crystal, case, functional, net Bader charge on the adsorbate [e], work function change on adsorption [eV], magnitude of the adsorbate's Hirshfeld spin moment [μB]
"atomic N adsorbed on Ru(0001), with a quarter layer of O in hcp hollows (2×2)", coverage 0.99 per nm², r²SCAN+rVV10, -0.83, 0.19, 0.00